Task: estimate the r2SCAN result for interstitial Cu near the interface of amorphous Al2O3 on amorphous InGaZn4O7 (1.8 Å into the amorphous Al2O3 from interface 1, bonded to 4 O at charge +3, bonded to 4 O at charge +1, Fermi level at the VBM of amorphous InGaZn4O7, against fcc Cu) (remark: one site in one model; not converged with the cell's size; not checked against measurements).
Answer: ΔE_f, charge state +3 -1.34 eV and ΔE_f, charge state +2 -1.54 eV

Task: estimate the r2SCAN result for C_{O} in A-type La2O3 (net spin moment: 1 μB for charge +5, 0 μB for charge +4, metastable defect configuration for charge +4) (remark: one charge is never the lowest (negative U); an unsure charge correction; the host also self-traps holes; such energies were too low in their lab check).
Answer: photon energy of vertical emission on hole capture at charge +4, if radiative 0.21 eV and Franck-Condon photoionization energy for hole release from charge +5 3.10 eV

Q: What does HSE06 give for Tc on Hf's site in baddeleyite-type HfO2 (charge 0, spin 3/2, about C1 symmetry, nucleus: O with 3 Hf at 2.07 to 2.13 Å, 2.71 Å from the atom with the most spin)?
A: The isotropic ¹⁷O HFCC is -7.11 MHz, the ¹⁷O dipolar hyperfine coupling T (A∥ = a_iso + 2T) is -2.11 MHz, the eQV_zz/h at the ¹⁷O nucleus is 1.71 MHz, the EFG asymmetry parameter η is 0.38, the Voronoi spin population of the atom is 0.040 electrons and the s-orbital spin population in the atom's PAW sphere is 0.003 electrons.

Task: estimate the r2SCAN ΔSCF on r2SCAN+rVV10 geometries result for a Ti atom (in Br3Ti; bonded to 3 Br, and to 2 O of the surface) of the adsorbed product of the step O-H* + TiBr4 → O-TiBr3* + HBr on hydroxylated anatase TiO2(001) surface (4.7 terminal OH/nm²) (adsorbate coverage of 0.78 per nm²) (remark: its lab check passed, but had no case like this; the real surface's full reconstruction is left out; its calibration, in a metal, may not carry over; the product may have lower forms; less sure for a transition metal in a compound).
Answer: Ti 2p3/2 binding energy (referenced to the vacuum level of the adsorbate-free surface, calibrated to one measured line) 463.02 eV

Q: What does PBEsol give for the band of the Ir-Si stretch of Si bonded to three C and Ir (mixed with the skeletal bend at Si bonded to three C and Ir; one mode per cell) at the reacting site before the step Cl* + SiMe3* → SiMe3Cl (earlier: SiMe3Cl dissociates at its bond to Cl) on bare Ir(111) (1.0 nm² cell) (remark: such values missed their lab check in r2SCAN+rVV10)?
A: The harmonic frequency is 301 cm-1.

Q: What does r2SCAN ΔSCF on r2SCAN+rVV10 geometries give for an O atom (bonded to Si of the surface; accepting an H bond from N) of reacted O3 (split into OH (with H from the slab, on Si), O (on Si) and O (on N)) on β-Si3N4(0001) with 6.0 Si-H and 6.0 NH per nm² (adsorbate coverage of 0.67 per nm²) (remark: not checked against measurements; other products may be lower)?
A: The initial-state part of the O 1s shift (relative to O bonded to 2 O in gaseous O3) is -9.90 eV.

Task: estimate the LAK on r2SCAN geometries result for a Ga atom (bonded to 4 O; to 5 O without the defect; 2.60 Å from the defect) at an O vacancy (charge +2; the missing O was bonded to 2 Ga and 1 Zn; nearest metals Ga at 1.9 Å, Zn at 2.3 Å, Ga at 2.6 Å, Zn at 3.2 Å and Zn at 3.2 Å) in amorphous multicomponent oxide with In, Ga and Zn cations in a mole ratio of 1:2:1 (remark: such values missed their lab check; a learned potential made the glass; the sign means little, as η is near 1).
Answer: gallium-71 quadrupolar coupling C_Q 21.0 MHz

Task: estimate the LC-ωPBE-D3(BJ)/SMD//B3LYP-D4 result for Al-O bond breaking by H3PO4(aq) in Al2O3 modeled as an AlF2(H2O)-OAl(OH)2(H2O) cluster (3 added explicit waters, c(etchant) = 1 mol/L, via initial addition of the new group to the metal) (remark: this method missed its lab check; the metal has fewer neighbors than in many solids, so may react far more easily than its film; the metal may hold too few waters; ωB97M-V's barriers on metals are below measured ones; forms with a further bridge, which can be much lower, were left out).
Answer: decadic logarithm of the Eyring–Polanyi rate per bond in s⁻¹ at 25 °C with etchant at 1 mol dm⁻³ 6.1

Q: What does HSE06 give for an Al_{Zr}-W_{Hf} pair in Hf1 O4 Zr1 [Pc, monoclinic] (polar orthorhombic phase, Hf and Zr in alternate (001) planes, charge 0, spin 1/2, about C1 symmetry, nucleus: O with 1 W at 1.97 Å, 1 Hf at 2.19 Å and 1 Zr at 2.26 Å, 1.97 Å from the atom with the most spin)?
A: The oxygen-17 hyperfine interaction tensor eigenvalue closest to zero is 5.56 MHz, the ¹⁷O HFC principal value A_ii (second largest in magnitude) is 7.87 MHz, the ¹⁷O A-tensor eigenvalue of largest magnitude is -10.6 MHz and the core-polarization contribution to the ¹⁷O isotropic hyperfine coupling constant is 2.31 MHz.

Task: estimate the RPBE//r2SCAN+rVV10 result for the removal of one surface atom as CCl4(g) on initially bare diamond(100), with symmetric dimers (2×1), after adsorbing 7.9 HCl per nm² (A = 1.01 nm² per surface cell) (remark: not checked against measurements; an upper bound; r2SCAN+rVV10's magnetism here may be an artefact).
Answer: ΔE_removal at the most favorable site found, with any ligands drawn from the surface 7.10 eV

Q: What does r2SCAN+rVV10 give for AlMe2(OiPr) adsorbed on Ge(100)-(2×1), with one Cl on each dimer atom (coverage 0.78 per nm², intact) (remark: at best metastable, as a reacted form is lower in r2SCAN+rVV10)?
A: The shortest adsorbate-surface Al(ads)···Cl(surf) contact (non-bonded) is 2.93 Å.

Task: estimate the LAK on r2SCAN geometries result for a Ga atom (bonded to 4 O; 2.40 Å from the defect) at an O vacancy holding one H (charge +1; as H on metal; the missing O was bonded to 2 Ga and 2 Zn; nearest metals Zn at 1.9 Å, Ga at 1.9 Å, Zn at 2.4 Å, Ga at 2.4 Å and Zn at 3.4 Å) in gallium zinc oxide (amorphous, 2 Ga per 1 Zn) (remark: such values missed their lab check; a learned potential made the glass).
Answer: gallium-71 quadrupolar coupling C_Q 22.8 MHz